First-principles data

Crystal	Space group	Theory	Remark	E_f [eV atom⁻¹]
Rb2NaNF6	Fm-3m	GGA-PBEsol	-	-1.6
CaLi2Ga	Fm-3m	PET-OMAD-S (machine-learned potential)	-	-0.2
AlCo2Cu4	P1	MACE-MPA-0 (machine-learned potential)	-	0.0
Pb4BeS4Te	I4/m	mBEEF	doubtful: it includes the strain energy of another functional's geometry	-0.4
TaCo3B2	P6/mmm	LDA	-	-0.5
Mo3AlC2	P63/mmc	HSE	-	0.0
C8H7BrSe2	P-1	rVV10	-	0.0
Ta3WSe6	R3	HSE	doubtful: it includes the strain energy of another functional's geometry	-0.5
Cu4SnPbS4Se2	Cm	r²SCAN	-	-0.4
ordered Hg0.5Cd0.5S0.5Te0.25Se0.25	P1	N12	doubtful: it includes the strain energy of another functional's geometry	-0.3
AgIr2Cu21	P2/m	GGA-PBEsol	-	0.1
ordered CdS0.4Te0.6	R-3m	PET-OMAD-S (machine-learned potential)	-	-0.3